Calculated properties

[r2SCAN+rVV10 and r2SCAN] GeKS4Y in P2_1: polaron-renormalized electron effective mass = 3.6 m_e, polaron-renormalized hole effective mass = 2.0 m_e